First-principles data

MgHg₂Te₃ (space group Cc); MS-B86bl; m_e*: 0.05 m₀
Al₂PAs (space group R-3m), Sb substitutional on As (SbAs), 5.56% Sb substitution; HSE06; N(E) within ~0.4 eV of E_F: 0.234 states/eV per atom